Computed values

Crystal  Case  Functional  Result
AlH3(NMe3) adsorbed on bare Ru(0001)  coverage 0.99 per nm², intact  rev-vdW-DF2  shortest bond length between an Al atom of the adsorbate and an Ru atom of the surface 2.44 Å
AlHF₂ on Al-terminated RuAl(100)  -  rev-vdW-DF2  closest Al(ads)–Ru(surf) contact 2.58 Å; shortest Al-Al bond length at the adsorbate/surface interface 2.69 Å; closest F(ads)–Al(surf) contact 1.88 Å; intramolecular Al–F bond length of the adsorbed species 1.84 Å; intramolecular Al–H bond length of the adsorbed species 1.60 Å